According to r²SCAN, AlOs (Pm-3m, No. 221) has a bulk modulus B of 253 GPa.